| compound | case | theory | remark | result |
|---|---|---|---|---|
| surface reaction CH$_3$CH$_2$C(O)CHCHC_ads → CH$_3$CHC(O)CHCHC_ads + H_ads on single-crystal Rh(211) | - | harmonic transition-state theory on RPBE//rev-vdW-DF2 | - | log10(k$_f$/s⁻¹) at 200 °C 9.3; log10(k$_f$/s⁻¹) at 300 °C 10.0; log10(k$_f$/s⁻¹) at 400 °C 10.5; common logarithm of the rate constant of the back reaction in s⁻¹ per site, at 300 °C and unit coverages 7.9 |
| gaseous ScH(OMe)2 | name: hydridodimethoxoscandium | binary-encounter-Bethe (BEB) theory on Hartree-Fock orbitals with an ωB97M-V threshold | not checked against measurements; Hartree-Fock's electronic state may differ from DFT's | σ$_{ion}$ (total, electron impact, 10 eV) 0.107 Å²; σ$_{ion}$ (total, electron impact, 12 eV) 0.564 Å²; σ$_{ion}$ (total, electron impact, 15 eV) 1.92 Å²; σ$_{ion}$ (total, electron impact, 20 eV) 4.44 Å²; σ$_{ion}$ (total, electron impact, 30 eV) 8.28 Å²; σ$_{ion}$ (total, electron impact, 50 eV) 11.5 Å² |